Computed values

We ran hybrid DFT (HSE06) on Mo2RhCo in Pmmm and found that its cell volume per atom is 13.4 Å³/atom.

We ran r2SCAN+rVV10 on Co substituting for Nb in NbS in P3m1 (1 in 18) and found that its substitution energy E_sub is 1.32 eV.

We ran r2SCAN+SOC on the (11-20) face of CdSnAsSb in #160 (4.4 Å film) and found that its electron affinity is 4.18 eV.

We ran DFT (r2SCAN) on a neutral Mg-on-Sb antisite (4-fold site) in Sr2MgIr4Sb3 in P-4m2 (30-atom cell) and found that its average DOS within approximately ±0.4 eV of the Fermi level is 0.456 states/eV per atom.

When a V_Sn[0] center (site 1 of 2) in PbCdSn2Te4 in #10 (32-atom cell) is calculated with hybrid DFT (HSE06), the computed energy separation between the highest filled and lowest empty states is 0.000 eV.

We ran OFR2 on YZn2Al2 in #139 and found that its average DOS within approximately ±0.4 eV of the Fermi level is 0.277 states/eV per atom.

When the (010) face of SrMgZn2F8 in #65 (7.0 Å film) is calculated with vdW-DF, the valence band maximum below the vacuum level is 8.14 eV.

We ran PET-MAD-S 1.6 (machine-learned potential) on ScZr5Zn4 in #123 (remark: doubtful: it relaxed to a cell whose proportions differ from the given one's by over 8%) and found that its formation energy per atom is -0.25 eV atom⁻¹.

We ran MACE-MPA-0 (machine-learned potential) on MgCdHf2Ti2O10 in #8 and found that its Hill shear modulus is 56.20 GPa, its Young's modulus (Voigt–Reuss–Hill average) is 148.6 GPa, its max. Γ phonon freq. (computed cell) is 725.8 cm⁻¹, its formation energy referenced to the Cmc21 phases of MgHfTiO5 and CdHfTiO5 is 3.367 meV/atom, its ν (Hill average) is 0.322 and its polycrystalline longitudinal sound velocity is 6.037 km/s.

When a V_As[0] center (site 2 of 4) in Ga7P3As4 in #44 (28-atom cell, from the pure elements) is calculated with DFT (LDA) (remark: doubtful: it includes the strain energy of another functional's geometry), the defect formation enthalpy ΔH_f is 3.11 eV.

We ran hybrid DFT (HSE06) on a V_Zn[0] center (site 2 of 3) in Ba4PdZn3 in #25 (32-atom cell) and found that its average DOS within approximately ±0.4 eV of the Fermi level is 0.729 states/eV per atom.

When the (110) face of Hf2ZrC3 in #139 (6.9 Å film) is calculated with hybrid DFT (HSE06), the average DOS within approximately ±0.2 eV of the Fermi level is 0.106 states/eV per atom.

When stannite CuZn2InS4 in #121 is calculated with DFT (PBEsol), the crystallographic density D_x is 4.539 g/cm³, the mean nearest-neighbor separation is 2.317 Å, the lattice parameter a is 5.422 Å, the lattice parameter c is 10.88 Å and the average nearest-neighbor distance around Zn (CN = 4) is 2.331 Å.

When a Cr_V center (8-fold site) in V7Sn in #139 (1 in 28) is calculated with DFT (r2SCAN), the average DOS within approximately ±0.4 eV of the Fermi level is 1.081 states/eV per atom.

When a neutral Ca vacancy (site 2 of 2) in Ca4MgS5 in Immm (30-atom cell, from the pure elements) is calculated with mBEEF (remark: doubtful: it includes the strain energy of another functional's geometry), the defect formation enthalpy ΔH_f is 8.10 eV.

We ran DFT (r2SCAN) on a V_C[0] center (site 1 of 2) in Lu4B3C4 in #10 (44-atom cell) and found that its average DOS within approximately ±0.4 eV of the Fermi level is 0.193 states/eV per atom.

When a Hf_Sc center in ScZrCoZn in #216 (1 in 8) is calculated with HSEsol, the average DOS within approximately ±0.4 eV of the Fermi level is 0.448 states/eV per atom, the spin polarisation near the Fermi level is 20.14 %, the total spin moment per cell is 5.738 μB and the highest spin magnetic moment among all atomic sites is 1.837 μB.

When an As_S center in Cd3SSe2 in #9 (1 in 6) is calculated with DFT (r2SCAN), the total spin moment per cell is 1 μB and the highest spin magnetic moment among all atomic sites is 0.336 μB.

We ran DFT (r2SCAN) on a neutral Hf-on-Zn antisite in HfWZn4 in F-43m (24-atom cell, from the pure elements) and found that its defect formation enthalpy ΔH_f is 1.14 eV.

When a (101)-oriented slab of CrAl4 (about 12 Å thick ({215} on the underlying tetragonal axes)) is calculated with DFT (PBEsol), the average DOS within approximately ±0.2 eV of the Fermi level is 0.550 states/eV per atom and the highest spin magnetic moment among all atomic sites is 2.017 μB.

When Ta5NbAs3P3 in #156 is calculated with optB88-vdW, the average DOS within approximately ±0.4 eV of the Fermi level is 0.234 states/eV per atom.

We ran HISS on the (110) surface of Cd2Mn3O8 in C2/m (15.1 Å film) (remark: not the ground state) and found that its electron affinity is 4.25 eV.

When a Co_Ge center in rutile GeO2 in #136 (1 in 8) is calculated with LDA+U, the total spin moment per cell is 1 μB and the highest spin magnetic moment among all atomic sites is 0.779 μB.

We ran DFT (PBEsol) on the (100) surface of BaFeRhP2 in I-4m2 (7.7 Å film) and found that its surface energy γ is 1.41 J/m².